Computed values

Q: What does SevenNet-0+D3(BJ) (machine-learned potential) give for AsSbSTe2 (R3m)?
A: The ΔHf is -0.14 eV atom⁻¹.

Q: What does PBE give for CuMnRbS2 (I-4m2, #119) (-1.5% biaxial strain in the (001) plane)?
A: The me* is 1.70 m_0.